Computed values

| Compound | Case | Functional | Remark | P 2p core-level binding energy shift from the defect-free crystal [eV] |
|---|---|---|---|---|
| indium monophosphide | In_P, charge +4, atom: P with 5 In at 2.56 to 2.88 Å, 2.9 Å from the defect | HSE06 ΔSCF on r²SCAN geometries | such values missed their lab check, which had only other elements; one k-point can split like atoms by about 0.3 eV | 1.20 |